{"compound": "rutile germanium oxide", "system": "nitrogen replacing oxygen, charge 0, spin 1/2, about C2v symmetry, nucleus: Ge with 5 O at 1.88 to 1.89 Å and 1 N at 1.93 Å, 1.93 Å from the atom with the most spin", "method": "HSE06", "remark": "the isotropic part lacks core polarization", "principal ⁷³Ge hyperfine value (smallest in size) [MHz]": 14.6, "principal ⁷³Ge hyperfine value (middle in size) [MHz]": 14.7, "principal ⁷³Ge hyperfine value (largest in size) [MHz]": 16.0}